Computed values

## LuCuO2 (R-3m), (11-20) facet, 3.4 Å slab
HSE results
calculated Eg (direct): 3.538 eV

## CaZnAs (C2/m), (010) facet, 6.3 Å slab
HSE12s results
calculated Eg (direct): 0.847 eV